low-density amorphous InGaZnO4 (4.75 g/cm³), In atom (neighbours O at 2.10, 2.14, 2.19 and 2.37 Å; nearest metal In at 3.06 Å; 2.04 Å from the defect) with the most spin in its sphere at an O vacancy (charge +1; the missing O was bonded to 3 In; nearest metals In at 2.0 Å, In at 2.3 Å, In at 2.4 Å, Ga at 3.3 Å and Ga at 3.7 Å); LAK on r2SCAN geometries (remark: not checked against measurements; a learned potential made the glass; the isotropic part lacks core polarization; this form is never the stable one in HSE06); isotropic ¹¹⁵In hyperfine coupling: 3810 MHz; principal ¹¹⁵In hyperfine value (smallest in size): 3739 MHz; principal ¹¹⁵In hyperfine value (middle in size): 3750 MHz; principal ¹¹⁵In hyperfine value (largest in size): 3940 MHz